Computed values

At the DFT-r2SCAN level, CuZnS2 (space group R3m) shows a Zn NQCC (absolute value) of 2.41 MHz and a Zn NQR frequency ν$_{NQR}$ (highest line) of 0.723 MHz.
At the r2SCAN+rVV10 level, triclinic CsK$_{2}$O (space group P$\bar{1}$, #2) shows an O NQCC (absolute value) of 0.471 MHz and an O NQR frequency ν$_{NQR}$ (highest line) of 0.133 MHz.
According to r2SCAN+rVV10, tetragonal Ba$_{2}$TaSe$_{2}$S$_{2}$ (space group I4/mmm, #139) has a S NQCC (absolute value) of 2.92 MHz and a S NQR frequency ν$_{NQR}$ (highest line) of 1.67 MHz.
At the r2SCAN+U level, monoclinic Sr$_{2}$TiNbO$_{6}$ (space group C2/m, #12) shows a Ti NQCC (absolute value) of 0.589 MHz, a Ti NQR frequency ν$_{NQR}$ (highest line) of 0.122 MHz, a principal EFG component V$_{zz}$ at the Nb site of 0.33 ×10²¹ V/m², an EFG asymmetry parameter η at the Nb site of 0.59, a Nb NQCC (absolute value) of 2.57 MHz and a Nb NQR frequency ν$_{NQR}$ (highest line) of 0.416 MHz.